First-principles data

ordered TiSb0.5P0.5 in P63/mmc by r2SCAN → nearest-neighbour Ti–P distance 2.45 angstrom, nearest-neighbour Ti–Sb distance 2.82 angstrom
CuBa2F6 in Cmce, 300 K by r2SCAN → median free path ℓ of the phonons that carry heat 2.7 nm, v_median of heat-carrying phonons 1.8 km/s, median heat-carrier lifetime 1.6 ps